Simulation summary

Crystal; Space group; Case; Method; Remark; Result
Ga_Si near the interface of an a-SiO2 layer on a-InGaZnO4 (model #2); -; a-SiO2 side, 1.6 Å from interface 1, site with 4 O nearest neighbors; HSE06 hybrid DFT; "one site in one model; shallow levels aren't counted"; lowest-formation-energy charge state across the whole amorphous InGaZnO4 band gap -1 e
ZB Zn0.67Mg0.33O containing indium dopants on 4.17% of cation sites and compensating cation vacancies at a site fraction of 2.08%; -; 0 GPa, Zn29Mg16In2O48 quasirandom supercell, single configuration; HSE06 on r2SCAN+rVV10 geometries; not checked against measurements; "valence band top measured from that of the wurtzite phase, using anion alignment 0.02 eV; conduction-band offset relative to the wurtzite phase, aligned at the anions -0.17 eV"
wurtzite gallium(III) nitride; -; Si replacing N; r2SCAN meta-GGA; the spin is unsure; number of unpaired electrons (q = +3) 0.0
hafnium; P6_3/mmc; vacancy-assisted Nb migration, Hf-site substitutional–vacancy pair, vacancy also on the Hf site; r2SCAN meta-GGA; -; "magnetic moment of Nb in the lowest-energy state 0 Bohr magnetons; defect-induced volume change upon relaxation, lowest-energy state -12.4 Å³; nearest niobium-hafnium separation in the lowest-energy state 3.08 Å"
an As vacancy with added N near the interface of Al2O3 on As-terminated In0.5Ga0.5As(001); -; 1.1 Å into the In0.5Ga0.5As from interface 1, the upper As-terminated (001) face of In0.5Ga0.5As against Al2O3; HISS; "one site in one model; not checked against measurements"; "passivation reaction energy relative to N2 molecules, with the Fermi level at In0.5Ga0.5As midgap (negative if exothermic) -0.17 eV; passivation energy ΔE_pass with NH3 as precursor and 3/2 H2 as by-product (negative = exothermic), E_F at midgap of In0.5Ga0.5As 1.06 eV"
amorphous In-Ga-Zn oxide (In:Ga:Zn = 1:3:6); -; "O atom (bonded to 1 Ga and 3 Zn; 3.17 Å from the defect) at interstitial H (charge -1; as a hydroxyl; nearest metals Zn at 2.6 Å, Zn at 2.6 Å, Zn at 2.6 Å, Ga at 2.6 Å and Zn at 2.8 Å)"; LAK on r2SCAN geometries; "such values missed their lab check; a learned potential made the glass; it may ionize in a larger cell; metals trap two of the electrons, and in HSE06 such forms are almost never as stable as charge +1; includes a lasting rearrangement of the glass"; ¹⁷O quadrupole coupling constant (C_Q) -2.50 MHz
the aqueous cleavage of the Si-N bond of Si(NHSiH3)(NH2)2-NH2 (a cluster model of silicon nitride) by two HF; -; 3 further explicit waters, etchant at 1 mol/L, its parts already together, associative path; ωB97M-V/C-PCM//B3LYP-D4; "this method missed its lab check; ωB97M-V's Si-N barriers are far below those from measured etch rates"; "overall free-energy barrier ΔG‡ (25 °C, largest climb from the reactants or any earlier minimum, even an off-pathway one) 48.3 kJ mol⁻¹; log10 of the Eyring rate constant per bond (s⁻¹) at 25 °C and 1 M preassociated etchant 4.3"
GaF3(01-12) at its fivefold site; -; reaction Ga* + en(g) → Ga(en)* (en = ethylenediamine) at a top Ga atom (originally bonded to 5 F), 2.01 nm² cell; ωB97M-V//r2SCAN+rVV10; not checked against measurements; ΔE of ligand uptake -3.42 eV
fluorinated monoclinic HfO2(-111) surface (18.3 F/nm²); -; "F atom (bonded to H, and to Hf of the surface; donating an H bond to F) of intact adsorbed HF, adsorbate coverage of 0.76 per nm²"; r2SCAN ΔSCF on r2SCAN+rVV10 geometries; "not checked against measurements; the surface is metastable, as it has a lower form; a bond of the surface opens"; "F 1s BE shift (reference: F attached to H in HF vapor) -0.62 eV; F 1s BE shift, initial-state part (reference: F bonded to H in gas-phase HF) 2.09 eV; final-state effect on the F 1s core-electron binding energy shift from F bonded to H in gaseous HF -2.71 eV"
diamond cubic silicon; -; substitutional Cl dopant, charge 0, spin 1/2, about C1 symmetry, nucleus: Si with 3 Si at 2.30 to 2.31 Å, 4.35 Å from the atom with the most spin; DD-PBE0 on HSE06 geometries; "may be spin-contaminated; rough, as it's sensitive to the k-mesh; the isotropic part lacks core polarization"; "Fermi-contact hyperfine coupling a for silicon-29 -127 MHz; A_dip(²⁹Si) (A∥ = A_iso + 2A_dip) -39.2 MHz"
hydrolysis of the Si–H bond of the silicon cluster model SiH(SiH3)F-H in water; -; 3 additional explicit water molecules, pure water, associative mechanism; B3LYP-D4/C-PCM; this method missed its lab check; free energy difference at 25 °C between the two points that fix the ωB97M-V barrier (upper minus lower) 78.8 kJ mol⁻¹
rearranged form of amorphous Al2O3 with OH, after replacing 3.6 OH per nm² by Cl; -; reaction OH(surface) + HCl(g) → Cl(surface) + H2O(g), 1.11 nm² cell; r2SCAN+rVV10; "not checked against measurements; a rebuilt layer, which a real surface needn't reach; one patch of a glass that a learned potential made"; "integral reaction energy at this coverage, averaged from zero coverage -0.14 eV; average reaction energy from 1.8 per nm² to this coverage -0.06 eV"
wurtzite beryllia; P6_3mc; In_i migration, path: the lowest for long-range travel, charge +1; DFT (PBEsol); "a rival form or path lies close; not checked against measurements"; "migration volume (positive if pressure raises the barrier) 3.8 Å³; ∂E_m/∂ε_biax in the (001) plane, tensile strain positive -3 meV/%; minimum strain derivative of the migration barrier over orientations, uniaxial stress along [100] (tensile strain positive) -10 meV/%; maximum strain derivative of the migration barrier over orientations, uniaxial stress along [100] (tensile strain positive) 11 meV/%"
cubic indium(III) phosphide; F-43m; P interstitial, total spin moment of 0 μB in the +1 charge state and 1 μB in the 0 charge state; DD-r2SCAN; "a lower electronic state was found; one vibration describes it poorly; from an extrapolated curve; such values missed their lab check"; Huang-Rhys parameter for charge state 0, from the relaxed geometry of charge state +1 78
reaction Ru(Me-amd)2(CO)2* → Ru(CH3NC(CH3)NCH2)(Me-amd)(CO)2* + H* on Ru(0001) precovered with 5.0 CH3 per nm²; -; 1.59 nm² cell, Me-amd: N,N'-dimethylacetamidinate; optB88-vdW//rev-vdW-DF2; "the same calculation in rev-vdW-DF2 missed its lab check on clean surfaces' barriers; the clean surface was searched harder than the layer; it binds differently on the clean surface"; E_TS(covered) − E_TS(clean), both relative to the gas phase 2.36 eV
dissociation of adsorbed H2 into 2 adsorbed H on Si-terminated CoSi2(111) precovered with Cl at 9.9 atoms/nm²; -; simulation cell of 1.12 nm² in the surface plane; optB88-vdW//rev-vdW-DF2; "the same calculation in rev-vdW-DF2 missed its lab check on clean surfaces' barriers; the surface itself rearranges; the layer rearranges into a lower form than its reference; the layer has a lower arrangement that the search missed; the barrier may be too high, as the path starts above the reactants' lowest state; counts from the reactant's rearranged layer; the top may be too high, as its layer is in a higher form than the reactant's; may include a further rebuilding of the surface; DFT didn't follow the whole path"; activation energy (E_a) relative to the adsorbed reactant state 1.60 eV
HfF4(100); -; ligand transfer F* + AlCl2(CH3) → Cl* + AlFCl(CH3), which hands Cl to a top Hf atom (originally bonded to 6 F), 1.52 nm² cell; RPBE//r2SCAN+rVV10; not checked against measurements; "binding energy of the reactant on the surface before reaction (negative if bound) -0.03 eV; reaction energy from the separated reactants to the separated products 0.13 eV; reaction energy to the adsorbed products, referenced to the separated reactants, excluding desorption -0.08 eV; ΔE_des of the gaseous product 0.21 eV"
gaseous CoBr2; -; name: cobalt dibromide; binary-encounter-Bethe (BEB) theory on Hartree-Fock orbitals with an ωB97M-V threshold; not checked against measurements; 12 eV total electron ionisation (EI) cross-section 0.211 Å²
Ir(111) with no preadsorbed species; -; band of the symmetric Ru-C stretch of CH bonded to two C and Ru (one mode per cell) at the reacting site after the step Ru(EtCp)2 → C14H17Ru* + H* (Ru(EtCp)2 dissociates at a C-H bond of an ethyl's CH3), lateral cell size 1.0 nm²; DFT (PBEsol); "not checked against measurements; the product may have lower forms"; IR intensity per cell with the field normal to the surface 10 km/mol
RuSi; Pm-3m; in biaxial tension in (111), equal strains in the plane, free along its normal; r2SCAN meta-GGA; -; lowest vibrational frequency of a small supercell biaxially strained by 4% (rigid translations removed, imaginary shown as negative) 3.12 THz
Mo(110) with no preadsorbed species; -; "band of the bend of CH bonded to two C and two Mo (mixed with the C-C stretch of CH bonded to two C and two Mo; C-C stretch of CH bonded to two C and Mo; the 5th highest in wavenumber of 7 such; one mode per cell) at the reacting site before the step C5H5* + H* → CpH (earlier: CpH dissociates at a bond to H), lateral cell size 1.1 nm²"; DFT (PBEsol); such values missed their lab check in r2SCAN+rVV10; ν̃_harm 973 cm⁻¹
bare Al(111); -; ordered monolayer of the thiol C12H26S (R-SH → RS* + ½ H2, R = dodecyl), 4.15 molecules per nm², 2 per cell; r2SCAN+rVV10 on rev-vdW-DF2 geometries; not checked against measurements; work function of the bare surface 4.15 eV
gaseous Al(iBu)Cl2; -; name: dichloro(isobutyl)aluminium; G0W0@ωB97X-D3(BJ)//ωB97X-D3(BJ); not checked against measurements; "E_B of occupied level 14 (numbered from the HOMO, degenerate levels grouped) 19.1 eV; E_B of occupied level 15 (numbered from the HOMO, degenerate levels grouped) 22.1 eV; E_B of occupied level 16 (numbered from the HOMO, degenerate levels grouped) 22.8 eV; E_B of occupied level 17 (numbered from the HOMO, degenerate levels grouped) 24.7 eV; E_B of occupied level 18 (numbered from the HOMO, degenerate levels grouped) 25.2 eV; E_B of occupied level 19 (numbered from the HOMO, degenerate levels grouped) 25.6 eV"
Zr–O bond cleavage in Zr(OH)3-OZr(OH)3 (a cluster model of ZrO2) by F⁻ in aqueous solution; -; 4 extra explicit H2O, [etchant] = 1 M, incoming ligand coordinates to the metal first; ωB97M-V/C-PCM//B3LYP-D4; "this method missed its lab check; includes the metal's uptake of water; the metal may hold too few waters; forms with a further bridge, which can be much lower, were left out"; "free energy of the pre-reaction complex with respect to the isolated reactants at 25 °C -131.7 kJ mol⁻¹; Gibbs free energy of the first transition state (Zr-F bond formation) relative to the separated reactants at 25 °C -102.1 kJ mol⁻¹; ΔG of the intermediate vs. separated reactants (bond intact, new ligand other than H2O on the metal, 25 °C) -178.3 kJ mol⁻¹; ΔG of TS2 vs. separated reactants (Zr–O cleavage, 25 °C) -124.3 kJ mol⁻¹; relative Gibbs energy of the post-reaction complex (25 °C, separated reactants as zero) -153.8 kJ mol⁻¹"
amorphous Ga-Zn oxide (Ga:Zn = 1:5); -; O atom (bonded to 4 Zn at 1.93 to 2.22 Å), defect-free, quenched sample 5; r2SCAN with semicore states; "such values missed their lab check; a learned potential made the glass"; ¹⁷O quadrupole coupling constant (C_Q) -2.56 MHz
TaCl5 on Al-terminated Al3Ta(110) with 7.2 preadsorbed CH3 per nm²; -; simulation cell of 1.4 nm² in the surface plane; rev-vdW-DF2; "this method missed its lab check on clean surfaces; an adsorbed state may be short-lived; the layer has a lower arrangement that the search missed"; E_ads (negative if bound) -0.47 eV
hydroxylated anatase TiO2(001), with 4.7 terminal OH per nm²; -; "reaction O-TiF3* + H2O → O-TiF2(OH)* + HF (co-reactant's ligand exchange; following O-H* + TiF4 → O-TiF3* + HF; the grafted Ti is bonded to one O and one OH of the surface), 1.28 nm² cell"; ωB97M-V//r2SCAN+rVV10; r2SCAN+rVV10 missed its lab check on barriers; "activation barrier relative to the adsorbed state 0.88 eV; apparent barrier referenced to separated reactants 0.17 eV; E_b,rev referenced to the adsorbed products 0.09 eV; overall kinetic barrier for reaction and desorption (largest cumulative climb between any state and a later one) 1.17 eV"
[Cd(H2PO4)2(H2O)4] (solvent: water); -; "octahedral, singlet, ligand bound by 2 phosphoryl O, protonated at phosphoryl O ×4; ligand, in any protonation state: phosphate"; B3LYP-D4/C-PCM with no outer waters; -; "d(O–H) of the most positively charged hydrogen 0.973 Å; E_ZPE 459.1 kJ mol⁻¹; cadmium coordination number (CN) 6"
rutile TiO2 with 2 Y for Ti and 1 Mo for Ti in 16 formula units; -; lowest arrangement found, stress-free, space group P1, the ideal rutile cell's axes a ≤ b; DFT (PBEsol); "not checked against measurements; the rutile cell is partly reconstructed; the rutile cell can't hold a distortion that may lower it; undoped rutile TiO2 comes out much too soft; includes local shifts around the defects"; "average polar displacement of Ti along a 0.026 Å; mean polar displacement Δ_Ti along b 0.009 Å; site-averaged Ti polar displacement δ_c 0.057 Å"
reaction MoH2Cp2* + H* → MoH2(Cp)* + CpH* on Mo/N-terminated β-Mo2N(001); -; -; harmonic transition-state theory on RPBE//rev-vdW-DF2; "an adsorbate's ring lies on the surface, and has nearly left its metal; the saddle is only one stage's, and another may be higher; DFT didn't follow the whole path"; "lg(k_f/s⁻¹) at 200 °C, site-normalised, unit coverages -2.4; lg(k_f/s⁻¹) at 300 °C, site-normalised, unit coverages 0.3; lg(k_f/s⁻¹) at 400 °C, site-normalised, unit coverages 2.3"
amorphous In-Ga-Zn oxide (In:Ga:Zn = 10:1:1); -; "In atom (neighbours O at 2.13, 2.15, 2.16 and 2.17 Å; H at 1.86 Å; nearest metal In at 3.30 Å; 1.86 Å from the defect) at an O vacancy holding one H (charge -1; as H on metal; the missing O was bonded to 4 In; nearest metals In at 2.0 Å, In at 2.4 Å, Zn at 2.6 Å, In at 2.8 Å and In at 2.8 Å)"; HSE06 ΔSCF on r2SCAN geometries; "not checked against measurements; a learned potential made the glass; it may ionize in a larger cell; metals trap two of the electrons, and in HSE06 such forms are almost never as stable as charge +1; includes a lasting rearrangement of the glass; without the cell's charged background, about 0.2 eV higher per unit of positive charge"; XPS chemical shift ΔE_b of the In 3d level relative to its mean in the defect-free film 0.43 eV
bixbyite indium(III) oxide; Ia-3; N replacing O neighboring Mo replacing In, lowest-energy structure taken separately for each charge; HSE06 hybrid DFT; not checked against measurements; "algebraically smallest eigenvalue of P_ij, the elastic dipole tensor, in the +2 charge state with E_F at the valence-band edge (positive if the crystal expands) -3.3 eV; intermediate principal value of the elastic dipole tensor (positive = expansive) for charge state +2, Fermi level at the VBM -2.7 eV; maximum principal elastic dipole, charge +2, E_F − E_VBM = 0 (positive for expansion) 1.0 eV"